{"compound": "Zr-Ni-Au-Al compound ZrNiAuAl", "system": "(10-10)-oriented film, approx. thickness 11 Å, Zn instead of the outermost Au", "method": "PBEsol", "work function φ [eV]": 3.74}
{"compound": "V-W-Ru compound V₃WRu₂", "space_group": "#65", "system": "(0 1 0)-oriented surface, 19.1 Å thin film", "method": "HSE06", "work function φ [eV]": 4.85}
{"compound": "ordered Mn₂Ga₀.₅Al₂.₅ (1 0 0) surface", "space_group": "#12", "system": "5.9 Å thin film", "method": "PBEsol", "work function φ [eV]": 4.40}
{"compound": "Pd-Au compound Pd₅Au", "space_group": "#12", "system": "(0 1 0)-oriented surface, 12.4 Å thin film", "method": "r2SCAN+SOC", "work function φ [eV]": 4.73}
{"compound": "Nb₂CSTe", "space_group": "#156", "system": "ultrathin sheet, 3 layers thick", "method": "r2SCAN+D3(BJ)", "remark": "doubtful", "work function φ [eV]": 5.91}
{"compound": "iridium bismuth selenide (IrBiSe)", "space_group": "#14", "system": "(0 1 0)-oriented surface, 9.5 Å thin film", "method": "BEEF-vdW", "work function φ [eV]": 4.72}
{"compound": "titanium nitride (Ti₂N)", "space_group": "#162", "system": "(10-10)-oriented surface, 11.8 Å thin film", "method": "BEEF-vdW", "work function φ [eV]": 3.40}
{"compound": "Sc4HfPd5", "space_group": "P4/mmm", "system": "(110) surface, 9.2 Å film", "method": "HSE06", "work function φ [eV]": 3.56}